Relaxed structures from a DFT study of C on Si's site near the interface of Al2O3 on 4H-SiC(0001)

They can include metastable forms and reference structures, such as a clean host or a free molecule. Learned potentials proposed many of the starting structures, and made any amorphous part.

A periodic cell (Al50C76H4O81Si74, charge -2), relaxed in HSE06:
285
Lattice="11.0974 0 0 -0.4268 11.0892 0 0.2194 0.2714 24.2736" pbc="T T T"
C 8.157 0.775 0.122
C 10.321 3.049 0.188
C 7.304 3.734 0.209
C 4.264 4.423 0.168
C 6.466 6.642 0.226
C 0.414 8.193 0.198
C 5.565 9.613 0.185
C 0.031 0.062 0.312
C 5.157 1.502 0.316
C 1.275 5.208 0.329
C 3.411 7.505 0.26
C 8.65 8.889 0.268
C 2.566 10.465 0.269
C 2.204 2.317 0.367
C 9.44 5.962 0.418
Si 6.466 0.25 0.799
Si 8.598 2.502 0.771
Si 5.592 3.258 0.829
Si 4.718 6.176 0.753
Si 1.681 6.994 0.835
Si 6.868 8.386 0.796
Si 0.447 1.818 0.875
Si 7.714 5.435 0.895
Si 3.897 9.197 0.895
Si 0.856 9.878 0.885
Si 8.975 10.661 0.864
Si 3.472 1.056 0.98
Si 2.619 4.039 0.986
Si 10.688 4.715 1.006
Si 9.894 7.682 0.98
C 6.448 0.288 2.72
C 8.586 2.513 2.711
C 5.583 3.262 2.739
C 4.714 6.217 2.697
C 6.881 8.43 2.715
C 3.453 1.048 2.825
C 0.474 1.79 2.774
C 2.598 4.014 2.838
C 7.712 5.464 2.782
C 1.73 6.954 2.754
C 9.863 7.696 2.838
C 3.867 9.196 2.772
C 0.896 9.913 2.779
C 9 10.656 2.76
C 10.702 4.727 2.853
Si 6.874 2.024 3.347
Si 5.16 7.941 3.35
Si 1.739 0.547 3.418
Si 9.851 1.295 3.384
Si 3.894 2.78 3.426
Si 0.889 3.502 3.446
Si 8.981 4.229 3.411
Si 5.997 4.987 3.376
Si 3.025 5.75 3.398
Si 0.041 6.464 3.439
Si 8.139 7.198 3.396
Si 2.164 8.679 3.403
Si 10.281 9.431 3.413
Si 7.294 10.155 3.37
Si 4.321 10.902 3.404
C 1.744 0.554 5.311
C 9.851 1.306 5.284
C 6.863 2.034 5.253
C 3.882 2.774 5.311
C 0.889 3.507 5.324
C 8.985 4.252 5.299
C 5.997 4.992 5.276
C 3.022 5.741 5.289
C 0.035 6.468 5.317
C 8.135 7.215 5.286
C 5.152 7.949 5.26
C 2.164 8.684 5.298
C 10.282 9.441 5.302
C 7.292 10.166 5.264
C 4.304 10.904 5.286
Si 6.438 0.31 5.882
Si 3.459 1.045 5.936
Si 0.461 1.782 5.934
Si 8.559 2.531 5.908
Si 5.592 3.263 5.917
Si 2.599 4.013 5.924
Si 10.697 4.742 5.933
Si 7.703 5.493 5.907
Si 4.728 6.228 5.907
Si 1.741 6.96 5.931
Si 9.846 7.71 5.912
Si 6.854 8.451 5.899
Si 3.873 9.181 5.917
Si 0.893 9.92 5.939
Si 8.995 10.671 5.907
C 6.429 0.311 7.745
C 3.465 1.049 7.823
C 0.465 1.783 7.816
C 8.549 2.546 7.789
C 5.593 3.264 7.808
C 2.596 4.015 7.799
C 10.69 4.745 7.813
C 7.704 5.517 7.789
C 4.727 6.231 7.788
C 1.735 6.953 7.806
C 9.844 7.721 7.787
C 6.847 8.471 7.782
C 3.863 9.188 7.808
C 0.894 9.917 7.83
C 8.991 10.686 7.793
Si 8.098 0.819 8.397
Si 2.188 2.288 8.438
Si 10.259 3.008 8.428
Si 7.287 3.808 8.442
Si 4.308 4.498 8.426
Si 9.412 6.002 8.427
Si 6.423 6.755 8.421
Si 3.441 7.456 8.435
Si 0.46 8.18 8.442
Si 8.559 8.958 8.403
Si 5.564 9.711 8.433
Si 10.707 11.145 8.45
Si 5.194 1.518 8.461
Si 1.305 5.229 8.454
Si 2.598 10.426 8.493
C 7.952 0.794 10.273
C 2.222 2.289 10.308
C 10.231 2.974 10.303
C 7.292 3.877 10.341
C 4.321 4.468 10.308
C 9.413 6.033 10.297
C 6.405 6.819 10.31
C 3.439 7.452 10.3
C 0.464 8.155 10.322
C 8.559 8.986 10.285
C 5.589 9.864 10.337
C 5.341 1.404 10.374
C 1.287 5.202 10.352
C 2.587 10.444 10.407
C 10.7 11.133 10.367
C 6.469 0.283 10.835
Si 8.941 10.74 10.839
Si 0.498 1.796 10.901
Si 8.48 2.549 10.905
Si 5.633 3.237 10.912
Si 2.607 4.007 10.948
Si 10.629 4.729 10.93
Si 4.722 6.231 10.914
Si 9.838 7.747 10.918
Si 6.828 8.558 10.884
Si 3.537 1.089 11.03
Si 7.715 5.651 10.999
Si 1.747 6.911 10.983
Si 3.843 9.18 11.033
Si 0.901 9.85 10.987
H 0.551 1.801 12.364
H 4.732 6.209 12.397
O 8.336 2.639 12.546
O 10.417 4.672 12.501
O 8.675 10.914 12.498
O 3.554 1.452 12.593
O 5.601 3.278 12.562
O 2.737 4.087 12.606
O 7.749 6.051 12.582
O 1.837 6.794 12.629
O 9.689 7.942 12.567
O 6.904 8.844 12.562
O 3.654 8.944 12.603
O 0.885 9.48 12.586
Al 6.803 10.739 12.661
Al 8.083 7.567 13.541
Al 3.964 2.926 13.559
Al 9.397 3.93 13.707
Al 2.205 8.486 13.678
Al 6.77 2.563 13.781
Al 10.41 9.187 13.759
Al 2.526 5.455 13.935
O 7.316 0.767 14.034
Al 9.649 0.841 14.004
O 10.367 2.476 14.106
O 10.706 10.955 14.12
O 7.782 3.775 14.626
O 8.744 8.959 14.589
O 5.193 2.218 14.683
O 3.905 4.458 14.692
O 2.568 10.012 14.72
O 2.892 7.07 14.763
O 0.461 8.449 14.838
O 2.016 1.758 14.916
Al 1.214 11.138 14.912
O 1.232 4.565 14.958
O 9.792 5.154 15.033
Al 0.691 2.837 15.131
O 7.673 6.876 15.199
O 5.142 10.688 15.605
O 9.1 0.559 15.677
Al 7.999 5.181 15.73
Al 6.879 11.246 15.845
Al 0.137 5.494 16.028
Al 4.912 1.27 16.149
Al 3.714 9.771 16.134
Al 8.165 8.392 16.244
Al 4.498 4.401 16.355
Al 2.883 7.208 16.523
O 10.853 2.379 16.638
Al 0.431 8.567 16.636
O 0.392 10.746 16.607
O 6.31 4.507 16.723
O 1.027 6.838 16.765
Al 10.386 0.662 16.878
O 6.58 1.502 16.861
O 4.493 8.095 16.889
O 7.311 9.869 16.934
O 3.649 0.258 17.046
O 2.244 8.929 16.969
O 4.266 2.788 17.098
O 3.329 5.55 17.235
O 9.731 8.444 17.167
O 8.991 5.125 17.289
O 0.413 4.634 17.634
Al 6.823 3.051 17.684
O 7.306 7.389 17.711
Al 10.08 3.56 17.817
Al 1.699 10.666 17.96
O 8.487 2.792 18.185
Al 5.673 7.891 18.196
Al 3.382 2.063 18.427
Al 1.957 5.161 18.374
Al 8.608 6.414 18.386
O 9.167 11.293 18.407
O 1.82 1.262 18.605
O 0.514 9.145 18.702
Al 7.3 10.402 18.692
O 5.64 9.553 18.947
Al 9.886 8.876 19.004
O 2.514 3.581 19.122
O 10.572 2.667 19.332
O 2.673 10.06 19.335
Al 9.092 1.597 19.45
O 6.125 3.496 19.366
O 9.843 7.124 19.42
O 4.656 1.178 19.462
O 5.39 6.506 19.522
O 8.227 9.231 19.649
O 7.348 0.879 19.653
O 1.75 6.452 19.656
Al 4.317 10.471 19.663
Al 1.15 2.606 19.834
O 8.117 5.465 19.787
Al 1.828 8.46 19.789
Al 6.444 5.129 19.956
Al 5.958 2.029 20.411
O 3.434 8.192 20.566
Al 9.442 6.216 20.945
Al 4.432 6.916 21.022
O 10.214 9.663 21.036
O 1.502 1.313 21.124
O 0.807 4.068 21.116
O 9.611 1.125 21.22
Al 1.519 5.74 21.346
Al 8.514 9.154 21.443
Al 11.151 0.258 21.526
O 1.391 9.034 21.511
O 4.5 10.351 21.456
O 4.429 2.544 21.618
O 3.455 5.492 21.597
O 11.031 6.797 21.723
O 8.296 7.347 21.718
O 7.214 2.349 21.814
O 6.461 5.141 21.802
O 5.733 7.875 21.868
O 9.301 4.629 22.003
Al 3.029 9.344 22.022
O 7.265 10.332 21.988
Al 2.997 1.438 22.107
Al 8.243 0.926 22.365
Al 7.683 3.95 22.51
Al -0.012 8.505 22.489
Al 5.734 9.591 22.484
Al 3.932 4.057 22.589
Al 10.934 4.088 22.631
Al 6.88 6.773 22.568
O 3.541 8.083 23.131
O 2.735 10.957 23.055
O 0.32 0.263 23.184
O 2.618 2.794 23.196
O 1.252 5.206 23.19
O 9.322 9.085 23.156
H 5.345 1.771 23.496
H 9.72 6.266 23.604

A periodic cell (Al50C75H4O81Si75), relaxed in r2SCAN:
285
Lattice="11.0974 0 0 -0.4268 11.0892 0 0.2194 0.2714 24.2736" pbc="T T T"
C 8.154 0.774 0.116
C 10.315 3.046 0.173
C 7.302 3.732 0.199
C 4.261 4.422 0.155
C 6.463 6.642 0.216
C 3.406 7.499 0.247
C 0.412 8.19 0.186
C 5.562 9.614 0.176
C 0.028 0.056 0.304
C 5.154 1.499 0.304
C 1.271 5.208 0.332
C 8.646 8.889 0.26
C 2.562 10.46 0.279
C 2.2 2.315 0.363
C 9.435 5.96 0.404
Si 4.716 6.172 0.734
Si 6.463 0.248 0.786
Si 8.592 2.5 0.758
Si 5.589 3.256 0.811
Si 1.677 6.992 0.823
Si 6.863 8.384 0.78
Si 0.44 1.815 0.854
Si 7.71 5.434 0.879
Si 3.896 9.191 0.88
Si 0.85 9.871 0.874
Si 8.969 10.659 0.851
Si 3.471 1.054 0.968
Si 2.618 4.037 0.974
Si 10.682 4.711 0.992
Si 9.891 7.677 0.963
C 6.443 0.283 2.718
C 8.579 2.507 2.708
C 5.579 3.255 2.732
C 4.709 6.212 2.688
C 1.726 6.948 2.747
C 6.877 8.424 2.71
C 3.449 1.042 2.819
C 0.468 1.783 2.761
C 2.594 4.009 2.829
C 10.695 4.72 2.843
C 7.708 5.458 2.773
C 9.857 7.688 2.827
C 3.863 9.188 2.765
C 0.889 9.905 2.771
C 8.992 10.648 2.755
Si 6.868 2.016 3.339
Si 5.156 7.931 3.338
Si 1.731 0.54 3.398
Si 9.845 1.287 3.369
Si 3.889 2.776 3.412
Si 0.885 3.495 3.43
Si 8.976 4.223 3.4
Si 5.993 4.983 3.361
Si 3.021 5.744 3.387
Si 0.035 6.456 3.425
Si 8.134 7.19 3.384
Si 2.159 8.671 3.389
Si 10.275 9.422 3.399
Si 7.287 10.148 3.362
Si 4.318 10.895 3.394
C 1.733 0.543 5.296
C 9.844 1.292 5.278
C 6.856 2.021 5.265
C 3.876 2.767 5.305
C 0.885 3.498 5.316
C 8.981 4.241 5.297
C 5.994 4.987 5.27
C 3.018 5.732 5.287
C 0.03 6.458 5.31
C 8.13 7.202 5.287
C 5.148 7.937 5.261
C 2.16 8.673 5.292
C 10.275 9.427 5.296
C 7.283 10.154 5.276
C 4.3 10.895 5.293
Si 6.432 0.297 5.888
Si 3.44 1.038 5.907
Si 0.454 1.773 5.916
Si 8.558 2.52 5.893
Si 5.584 3.265 5.899
Si 2.594 4.005 5.917
Si 10.694 4.733 5.921
Si 7.699 5.478 5.902
Si 4.722 6.217 5.903
Si 1.735 6.949 5.92
Si 9.842 7.697 5.902
Si 6.85 8.431 5.891
Si 3.866 9.166 5.901
Si 0.887 9.907 5.921
Si 8.994 10.656 5.89
C 6.422 0.298 7.815
C 3.433 1.039 7.799
C 0.454 1.772 7.805
C 8.553 2.531 7.788
C 5.588 3.276 7.801
C 2.591 4.005 7.803
C 10.689 4.737 7.809
C 7.703 5.49 7.797
C 4.721 6.219 7.798
C 1.728 6.941 7.803
C 9.838 7.705 7.786
C 6.847 8.438 7.798
C 3.851 9.167 7.808
C 0.889 9.9 7.819
C 8.994 10.659 7.792
Si 8.153 0.814 8.371
Si 5.123 1.565 8.385
Si 2.162 2.286 8.432
Si 10.265 3.007 8.421
Si 7.293 3.78 8.448
Si 4.293 4.498 8.443
Si 9.411 5.987 8.425
Si 6.42 6.712 8.435
Si 3.426 7.432 8.44
Si 0.453 8.162 8.437
Si 8.562 8.931 8.406
Si 5.547 9.636 8.403
Si 10.713 11.133 8.432
Si 1.303 5.22 8.453
Si 2.586 10.412 8.473
C 8.13 0.815 10.305
C 5.135 1.569 10.295
C 2.17 2.29 10.31
C 10.249 2.989 10.296
C 4.301 4.484 10.344
C 9.412 6.013 10.301
C 6.419 6.742 10.34
C 3.413 7.423 10.308
C 0.455 8.14 10.327
C 8.553 8.952 10.305
C 10.712 11.116 10.346
C 7.31 3.808 10.366
C 1.291 5.194 10.354
C 5.527 9.653 10.385
C 2.587 10.427 10.389
Si 6.392 0.316 10.491
Si 0.471 1.788 10.892
Si 5.609 3.288 10.947
Si 10.652 4.731 10.926
Si 4.704 6.224 10.948
Si 9.845 7.713 10.943
Si 6.85 8.453 10.911
Si 8.997 10.675 10.857
Si 3.428 1.09 11.021
Si 8.56 2.547 10.954
Si 2.586 3.995 10.99
Si 7.734 5.565 10.999
Si 1.731 6.889 10.996
Si 3.779 9.117 11.048
Si 0.901 9.842 10.955
H 0.493 1.766 12.357
H 4.713 6.217 12.433
O 10.44 4.697 12.495
O 3.496 1.38 12.59
O 8.525 2.445 12.614
O 5.674 3.183 12.561
O 7.816 5.848 12.613
O 1.813 6.792 12.645
O 9.695 7.918 12.623
O 6.966 8.578 12.602
O 3.626 8.914 12.617
O 0.873 9.508 12.563
O 8.907 10.754 12.553
O 2.668 4.04 12.653
Al 7.49 10.073 13.444
Al 8.16 7.339 13.54
Al 9.429 3.983 13.723
Al 2.199 8.49 13.702
Al 10.483 9.326 13.675
Al 6.723 2.452 13.814
Al 3.696 2.761 13.756
Al 9.8 1.053 13.93
O 7.258 0.533 13.965
Al 2.52 5.471 13.961
O 10.524 2.628 14.136
O -0.288 11.088 14.133
O 8.513 9.107 14.546
O 7.8 3.693 14.623
O 5.139 2.132 14.685
O 3.864 4.424 14.73
O 2.576 10.035 14.706
O 2.18 1.919 14.849
O 2.879 7.095 14.777
O 0.378 8.509 14.837
Al 1.315 11.245 14.949
O 1.227 4.666 15.016
O 9.758 5.226 15.002
Al 0.786 2.949 15.205
O 7.728 6.877 15.215
O 9.115 0.674 15.572
Al 7.981 5.14 15.748
O 5.161 10.683 15.713
Al 7.311 0.215 15.883
Al 0.074 5.562 16.07
Al 4.91 1.271 16.21
Al 3.709 9.776 16.155
Al 8.102 8.411 16.3
Al 4.493 4.441 16.38
Al 2.861 7.233 16.541
O 10.915 2.417 16.649
Al 0.413 8.615 16.647
O 0.419 10.848 16.585
O 6.335 4.542 16.708
Al 10.382 0.712 16.843
O 6.598 1.562 16.845
O 0.991 6.894 16.772
O 4.486 8.098 16.897
O 7.352 9.94 16.944
O 3.584 0.29 16.987
O 2.237 8.952 16.951
O 4.289 2.824 17.127
O 9.701 8.501 17.13
O 9.038 5.168 17.272
O 3.322 5.582 17.251
Al 6.833 3.089 17.705
O 0.429 4.67 17.656
O 7.281 7.416 17.704
Al 10.108 3.591 17.844
Al 1.68 10.748 17.97
O 8.506 2.826 18.164
Al 5.638 7.894 18.23
O 9.616 0.24 18.38
Al 1.965 5.201 18.406
Al 8.606 6.446 18.38
Al 3.399 2.155 18.487
O 1.836 1.344 18.607
O 0.5 9.197 18.657
Al 7.272 10.429 18.709
O 5.622 9.579 18.935
Al 9.877 8.939 19.018
O 2.538 3.644 19.168
O 10.576 2.696 19.344
O 2.654 10.112 19.32
O 4.67 1.197 19.436
Al 9.103 1.621 19.445
O 6.122 3.52 19.363
O 9.84 7.168 19.402
O 5.376 6.527 19.532
O 7.351 0.913 19.631
O 8.197 9.249 19.635
O 1.742 6.505 19.66
Al 4.303 10.488 19.67
O 8.111 5.481 19.763
Al 1.82 8.497 19.766
Al 1.153 2.654 19.859
Al 6.437 5.154 19.965
Al 5.957 2.048 20.418
O 3.445 8.246 20.533
Al 9.444 6.235 20.929
Al 4.41 6.955 21.04
O 10.197 9.682 20.98
O 1.499 1.331 21.118
O 0.804 4.098 21.102
O 9.613 1.146 21.209
Al 1.512 5.774 21.355
Al 8.502 9.165 21.429
Al 11.152 0.269 21.502
O 1.377 9.062 21.488
O 4.497 10.39 21.457
O 4.43 2.56 21.596
O 3.444 5.518 21.592
O 11.024 6.819 21.714
O 8.285 7.358 21.696
O 7.213 2.36 21.808
O 6.457 5.155 21.8
O 5.73 7.906 21.865
O 9.297 4.641 21.985
Al 3.016 9.369 22.017
O 7.265 10.356 21.972
Al 2.999 1.445 22.098
Al 8.25 0.943 22.362
Al 7.682 3.963 22.502
Al -0.012 8.518 22.482
Al 5.737 9.622 22.473
Al 3.926 4.073 22.573
Al 10.925 4.088 22.617
Al 6.875 6.791 22.559
O 2.718 10.964 23.043
O 3.51 8.065 23.095
O 9.327 9.092 23.127
O 2.613 2.807 23.174
O 1.241 5.211 23.177
O -0.118 11.322 23.164
H 5.343 1.762 23.483
H 9.715 6.266 23.59
